Calculated properties

At the r²SCAN+rVV10 with HSE06 band edges level, the rock-salt NbN(100)/orthorhombic SrSi6N8(100) interface (remark: this method failed a lab check: a barrier's change between two metals on one substrate) shows a Schottky barrier Φ_n of 2.31 eV and a Schottky barrier Φ_p of 2.13 eV. At the r²SCAN+rVV10 level, layered perovskite Ca3Ti2O7(110)/monoclinic TaON(100) shows a work of interfacial separation of 1.61 J m-2, a shortest interfacial contact distance of 1.96 Å and an interface dipole of -1.87 eV. According to r²SCAN+rVV10 with HSE06 band edges, ε-GaSe(0001)/hexagonal In2Se3(10-10) has a valence band offset ΔE_v (positive if lower in In2Se3) of 0.786 eV and a conduction band offset ΔE_c (positive if lower in In2Se3) of 0.702 eV. According to r²SCAN with HSE06 band edges, an Ag3Al gate electrode on a-HfO2 (remark: a learned potential made the glass; doubtful) has a Schottky barrier Φ_p of 4.02 eV. At the r²SCAN+rVV10 level, B32 LiGa(111)/cubic TaN(100), lattice match 2 shows a work of interfacial separation of 1.49 J m-2, a shortest interfacial contact distance of 1.88 Å and a work function of LiGa minus that of TaN of -0.0349 eV. At the r²SCAN+rVV10 level, Fe2P-type Pd2Si(10-10)/orthorhombic HfSi(001) shows a work of interfacial separation of 3.23 J m-2, a shortest interfacial contact distance of 2.32 Å and a work function of Pd2Si minus that of HfSi of 0.932 eV. According to r2SCAN, monoclinic ScOF (P2_1/c) has an ε_∞ (r2SCAN) of 3.51. According to PBEsol, La2ZrO5 (Pnma) has a calculated direct band gap of 3.74 eV.